Computed values

Si(111) capped by a monolayer of Cl, one on each topmost Si, etch step (*Si)2SiCl2 + HCl(g) → (*Si)SiCl3 + *SiH (HCl breaking the Si-Si back bond; once the site has reacted with 1 HCl), 1.15 nm² cell
functional: r²SCAN+rVV10
remark: not checked against measurements; includes the strain of a crowded layer
initial-state adsorption energy E<sub>ads</sub> (negative values indicate binding): -0.16 eV
ΔE from the separated reactants to the product: 0.11 eV

otherwise H-covered Si(001)-2×1, reaction SiH3Cl(g) → SiH2Cl* + H* (dissociative adsorption; SiH2Cl goes to the Ge atom and H to the Si atom) at the two atoms of one dimer (bare Si and bare Ge), 2.36 nm² cell
functional: ωB97M-V//r²SCAN+rVV10 with a CCSD(T) cluster correction
remark: not checked against measurements
binding energy before reaction (negative if bound): -0.41 eV
ΔE<sub>rxn</sub> from the separated reactants to the product: -2.27 eV

H-covered Ge(110), reaction SiCl4(g) + H* → SiCl3* + HCl(g) (exchange with a surface group; the two bonds swap partners) at a surface Ge atom, 1.36 nm² cell
functional: rev-vdW-DF2//r²SCAN+rVV10
remark: not checked against measurements
binding energy before reaction (negative if bound): -0.29 eV
reaction energy from separated reactants to separated products: 0.46 eV

α-quartz SiO2(0001) with 9.7 geminal silanols per nm², etch step (*O)SiF3 + PF5(g) → *OPF4 + SiF4(g) (PF5 breaking the last Si-O back bond; once the site has reacted with 1 HF), 1.44 nm² cell
functional: HSE06-D3(BJ)//r²SCAN+rVV10
remark: not checked against measurements
binding energy of the reactant to the surface (negative if bound): -0.19 eV
E(separated products) − E(separated reactants) at the best site found: 0.19 eV

H-covered GaP(001)-2×2, reaction PH3(g) + H* → PH2* + H2(g) (exchange with a surface group; the molecule's H atom bonds to the surface group's H atom, and the rest of the molecule stays on the surface) at a surface P atom, one H on each dimer, 1.18 nm² cell
functional: ωB97M-V//r²SCAN+rVV10
remark: not checked against measurements
binding energy before reaction (negative if bound): -0.38 eV
reaction energy from separated reactants to separated products: 0.52 eV
reaction energy to the adsorbed product state, referenced to the separated reactants, before desorption: 0.46 eV
product desorption energy: 0.06 eV

β-Si<sub>3</sub>N<sub>4</sub>(0001) slab capped with 6.0 NH<sub>2</sub>/nm² and 6.0 NH/nm², etch step (*N)2ZrF2 + H2O(g) → (*N)ZrF2(OH) + *NH (H2O breaking the Zr-N back bond; once the site has reacted with 1 HF; Zr in place of the reacting Si atom; the site also has a dative bond to *NH; the site also has a dative bond to *NH2), 1.50 nm² cell
functional: RPBE//r²SCAN+rVV10
remark: not checked against measurements
binding energy of the reactant to the surface (negative if bound): -0.22 eV
reaction energy ΔE<sub>r</sub> (product relative to isolated reactants): -0.48 eV

bare GaN(0001)-2×2 surface with Ga adatoms, reaction C3H8(g) → CH(CH3)2* + H* (dissociative adsorption; CH(CH3)2 goes to the Ga rest atom and H to the Ga adatom) at an adatom and the nearest rest atom (bare Ga and bare Ga), 1.05 nm² cell
functional: HSE06-D3(BJ)//r²SCAN+rVV10
remark: not checked against measurements
binding energy before reaction (negative if bound): -0.44 eV
ΔE<sub>rxn</sub> from the separated reactants to the product: -0.47 eV

4H-SiC(000-1) with a monolayer of H (one on each outermost C atom), etch step (*Si)3CH + H2O(g) → (*Si)3C(OH) + H2(g) (H2O replacing H), 0.98 nm² cell
functional: HSE06-D3(BJ)//r²SCAN+rVV10 with a CCSD(T) cluster correction
remark: not checked against measurements; on the hexagonally stacked one of this polytype's two terraces
binding energy of the reactant to the surface (negative if bound): -0.14 eV
reaction energy from separated reactants to separated products: 1.54 eV
E(adsorbed products) − E(separated reactants): 1.47 eV
desorption energy of the gas-phase product: 0.06 eV